Computed values

amorphous InGaZnO4 (cooled at 3 K/ps), Zn atom (bonded to 4 O; 2.92 Å from the defect) at interstitial H (charge -1; as a hydroxyl; nearest metals Ga at 2.4 Å, Zn at 2.5 Å, Zn at 2.9 Å, Zn at 2.9 Å and Ga at 3.1 Å)
functional: r2SCAN meta-GGA
remark: not checked against measurements; a learned potential made the glass; metals trap two of the electrons, and in HSE06 such forms are almost never as stable as charge +1; without the cell's charged background, about 0.2 eV higher per unit of positive charge; with the core hole its sign may differ
initial-state zinc 1s core-electron binding energy minus its mean value in the film without defects: -0.30 eV
initial-state Zn 1s core-level shift (CLS) from the same atom's binding energy in the pristine structure: 0.01 eV

hydroxylated (001) face of anatase-phase TiO2 bearing 4.7 terminal OH groups per square nanometer, Hf atom (in C8H25HfN4; bonded to 4 N, and to 2 O of the surface) of reacted Hf(NMe2)4 (turned into C8H25HfN4 (with H from the slab, on O and Ti)), coverage 0.78 per nm²
functional: PBEsol ΔSCF on r2SCAN+rVV10 geometries
remark: not checked against measurements; the real surface's full reconstruction is left out; other products may be lower; less sure for a transition metal in a compound
XPS chemical shift of Hf 4f7/2 with respect to Hf bonded to 4 N in TDMAHf vapor: 1.12 eV

wurtzite cadmium sulfide, Fe_{i} defect, with the pure elements as reservoirs
functional: r2SCAN+rVV10 with HSE06 band edges
remark: a lower state may be missing; not checked against measurements
formation energy for EF in the middle of the band gap: 1.32 eV
lowest-formation-energy charge state at midgap: 2 e

wurtzite aluminum nitride (P6_3mc, no. 186), V_{Al} defect, charge -1, spin 1, about Cs symmetry, nucleus: Al with 4 N at 1.87 to 1.90 Å, 1.87 Å from the atom with the most spin
functional: r2SCAN on HSE06 geometries
²⁷Al CQ: 3.78 MHz
Voronoi spin population of the atom: -0.002 electrons